| Compound | Symmetry | Case | Theory | Remark | Binding energy (positive if they attract) (Y_Hf(+1) + Zr_Hf(0) → Y_Hf–Zr_Hf(+1)) [eV] |
|---|---|---|---|---|---|
| hafnium(IV) oxide (HfO2) | Pca2_1 | Y-Zr pair (Y_Hf–Zr_Hf) | DFT (r2SCAN) | the host may rearrange around Y_Hf(+1) | 0.01 |